According to r2SCAN+rVV10, Mg10MnBi6Te2 (space group P3m1) has a formation energy ΔEcp relative to the most competing phases of 35 meV/atom.
At the r2SCAN+rVV10 level, tetragonal Co3Ga2 (space group I4/mmm) (remark: the magnetic order is undecided) shows a maximum local magnetic moment of 1.75 μ_B, a net magnetization of 0.56 T, a magnitude of the spin polarisation P at the Fermi energy of 58 % and an E(lowest non-FM order) − E(FM) of 72 meV per magnetic atom.
According to r²SCAN, monoclinic BaB5O7N (space group P21) has a calculated smallest valence-to-conduction band separation at the same k-point of 7.96 eV.
According to r²SCAN, the (100) surface of Tb4CoCd (space group F-43m) (no spin) has a surface energy of 1.18 J m⁻².
According to r²SCAN, monoclinic silicon(II) oxide (SiO) (space group P21) has a crystallographic density Dx of 2.45 g/cm3, a formation energy ΔEcp relative to the most competing phases of 84 meV/atom and an atomization energy per atom of 5.94 eV/atom. Experiment gives SiO (phase not stated) a density of 2.13 g/cm³.
At the r2SCAN+U+rVV10 level, VSeF2 (space group I4/mmm) shows a net spin moment of 0.00 Bohr magnetons per atom.
According to r²SCAN, monoclinic BeInAl2SiN5(100) surface (space group P21) has a surface energy of 1.88 J m⁻².
At the r2SCAN+U level, tetragonal Fe2MoO6 (space group I41md) shows a crystallographic density Dx of 5.21 g/cm3 and a formation energy ΔEcp relative to the most competing phases of 67 meV/atom.
According to r²SCAN, trigonal Sc2Au4ZnAl(11-20) surface (space group P-3m1) has a surface energy of 1.42 J m⁻².
According to r²SCAN, monoclinic SrAg3GaSe4 (space group C2/c) has a net spin moment of 0.00 Bohr magnetons per atom.
According to r²SCAN, monoclinic Cs4CuSb3 (space group P21) has a net spin moment of 0.00 Bohr magnetons per atom.
According to r²SCAN, monoclinic InGa5N4 (space group C2/m) has a mean atomic volume of 13.8 Å³/atom.
According to r²SCAN, monoclinic hafnium(IV) oxide (HfO2) (space group P21/m) (spin polarisation off) has a crystallographic density Dx of 10.06 g/cm3 and an atomization energy per atom of 7.79 eV/atom. In the lab, HfO2 (monoclinic, P21/c) shows a cohesive energy of 7.81 eV per atom (atomization enthalpy at 298 K, thermochemical cycle). In the lab, HfO2 (phase not stated) shows a density of 10.2 g/cm³.
According to r2SCAN+U, rhombohedral CaCo3Fe8O16 (space group R3m) has a net spin moment of 1.11 Bohr magnetons per atom.
According to r²SCAN, tetragonal Ru2WO6 (space group P-421m) (spin polarisation off) has a formation enthalpy of -1.57 eV/atom.
According to r²SCAN, hexagonal Mn5Si3C (space group P63/mcm) has a net spin moment of 1.34 Bohr magnetons per atom.